DFT (r2SCAN) predicts that an O atom (bonded to 3 In; 3.17 Å from the defect) at an O vacancy (charge 0; the missing O was bonded to 2 In and 1 Ga; nearest metals Ga at 1.7 Å, In at 1.9 Å, In at 2.7 Å, In at 3.5 Å and In at 3.6 Å) in InGaZnO₄ in the amorphous state (remark: not checked against measurements; a learned potential made the glass; with the core hole its sign may differ) has an initial-state O 1s core-level binding energy shift relative to the O average in the defect-free film of -0.42 eV and an initial-state contribution to the O 1s binding energy shift, referenced to the same atom with no defect present of -0.04 eV.